* reaction Ti(N(CH3)2)2Cl* → Ti(N(CH3)2)2* + Cl* on Si-terminated C54-TiSi2(111): r2SCAN+rVV10//rev-vdW-DF2 (remark: the same calculation in rev-vdW-DF2 missed its lab check) activation energy from the adsorbed reactant 0.70 eV
* wz-ZnO:Li,B with 4.17% Li and 4.17% B as percentages of all cation sites, stress-free, Zn44Li2B2O48 SQS supercell, one configuration: LDA (remark: the same calculation in r2SCAN+rVV10 missed its lab check) ε∞,⊥ 4.75, out-of-plane optical dielectric constant (parallel to c) 4.81
* monoclinic zirconium oxide, Ru hopping between interstitial positions, path: the lowest for long-range travel within one plane, charge +1: PBEsol (remark: not checked against measurements) E_mig 2.78 eV
* amorphous SiO2 with 4.1×10¹⁴ OH/cm², reaction O-H* + SiHCl3 → O-SiHCl2* + HCl, surface cell area 1.45 nm²: optB88-vdW//r2SCAN+rVV10 (remark: r2SCAN+rVV10 missed its lab check on barriers; one patch of a glass that a learned potential made; the adsorbed and transition states count from slightly different forms of the surface; the reference surface relaxed to a lower form; the slab has a lower form) activation energy Ea referenced to the adsorbed state 0.92 eV
* low-density a-InGaZnO4 model with ρ = 5.24 g·cm⁻³, In atom (bonded to 6 O at 2.06 to 2.24 Å), no defects, quench #6: r2SCAN with semicore states (remark: such values missed their lab check, which had only other elements; a learned potential made the glass) ¹¹⁵In quadrupolar coupling constant C_Q -76 MHz
* diamond cubic elemental silicon, W_Si center, neutral defect with 2 unpaired electrons, concentration 1 × 10²⁰ cm⁻³, T = 300 K, RTA: HSE06 (partly with r2SCAN force constants) + T-matrix and Boltzmann transport (remark: the same calculation in r2SCAN missed its lab check; leaves out scattering by the defect's spin or reorientation; from a small supercell, whose images affect the defect strongly) vibrational frequency below which modes carry 50% of the phonon heat flux 3.0 THz, phonon mean free path at 50% cumulative thermal conductivity 98 nm
* H-terminated Ge(111) with one H per top-layer Ge atom, reaction Ge-H* + MoO2Cl2 → Ge-MoO2Cl* + HCl (ligand exchange on a hydrogen-ended surface), 1.25 nm² supercell: HSE06-D3(BJ)//r2SCAN+rVV10 with a CCSD(T) cluster correction (remark: not checked against measurements) desorption energy of the gas-phase product 0.04 eV
* the reaction AlH(N(CH3)3)* → AlH* + N(CH3)3* on Cu(111): rev-vdW-DF2 (remark: this method puts whole depositions too far uphill) energy of reaction with all species adsorbed separately 0.27 eV
* Pt(CH3)2(ad) + H(ad) → Pt(CH3)(ad) + CH4(ad) on PtSi(011) (Si termination, b < a < c): harmonic transition-state theory on optB88-vdW//rev-vdW-DF2 (remark: the same calculation in rev-vdW-DF2 missed its lab check on barriers; a pose with a barely broken bond is lower; a much lower path may exist) log10(kf/s⁻¹) at 200 °C, per site at unit coverages -0.8, log10(kf/s⁻¹) at 300 °C, per site at unit coverages 1.6, log10(kf/s⁻¹) at 400 °C, per site at unit coverages 3.4
* Si0.5Ge0.5(100)-(2×1) with one H per dimer atom, etch step (*Si)SiF3 + HF(g) → *SiH + SiF4(g) (HF breaking the last Si-Si back bond; once the site has reacted with 2 HF), site with one Si initially bonded to three F (1.58, 1.59, 1.59 Å) and one Si (2.33 Å), cell area 1.22 nm²: rev-vdW-DF2//r2SCAN+rVV10 (remark: not checked against measurements; one random arrangement of the alloy) reactant adsorption energy before reaction (negative means binding) -0.25 eV, reaction energy at infinite separation of both reactants and products -1.42 eV, E(adsorbed products) − E(separated reactants) -1.65 eV, desorption energy of the volatile product 0.22 eV
* clean (0001) facet of Ru, reaction Ru(chd)(CO)3 → C9H7O3Ru* + H* (by C-H scission; Ru(chd)(CO)3 = tricarbonyl(1,3-cyclohexadiene)ruthenium) at a full inhibitor layer of pyridine (bound by pyridine → pyridine*; 2.5 per nm²), surface cell area 1.57 nm²: optB88-vdW//r2SCAN+rVV10 (remark: not checked against measurements; the inhibitors move aside, over an unknown barrier) saddle-point energy relative to the isolated reactants 0.97 eV, activation energy Ea referenced to the adsorbed state 1.76 eV, ETS(inhibited) − ETS(uninhibited), each at its best site 3.11 eV
* hydroxylated monoclinic HfO2(-111), with 2.3 terminal OH and 2.3 bridging OH per nm², F atom (bonded to Mo; F-Mo 1.86 Å) of intact adsorbed MoF6, coverage 0.76 per nm²: r2SCAN+rVV10 (remark: partly dissociated, with a bond stretched by over 18%) height h above the top non-H atom of the adsorbate-free slab 2.2 angstrom